Computed values

Compound & Space group & System & Functional & Remark & Magnetic moment per atom [Bohr magnetons per atom] \\
\hline
RhCo & P63/mmc & (10-10) surface plane, 4.6 Å thick layer & PBE & - & 1.33 \\
Li2ReCl6 & R-3 & 2D slab, 2L & LDA & - & 0.33 \\
CrBr2 & C2/m & 2D slab, 4L & LDA & not the ground state & 1.33 \\
MnNiTe2 & R3m & 2D slab, 3L & rev-vdW-DF2 & - & 0.85 \\
CrCo2Al & Fm-3m & (110) surface, 8.0 Å film & PBEsol & doubtful & 0.36 \\
Fe3Sn & Fm-3m & (110) surface plane, 8.4 Å thick layer & RPBE & - & 1.77 \\
Fe2Ni & P-3m1 & - & PBEsol & - & 1.93 \\
MnNiP2S6 & C2 & - & rev-vdW-DF2 & - & 0.69 \\
Ni & Fm-3m & (111) surface, 10.2 Å film & WC & - & 0.65 \\
CoAg & P-6m2 & (11-20) surface plane, 8.1 Å thick layer & PBE & - & 0.88 \\
BaNbMnAs2 & I-4m2 & - & PBE & - & 0.43 \\
MnGaGe & P4/nmm & (100) surface plane, 7.9 Å thick layer & PBEsol & - & 0.88 \\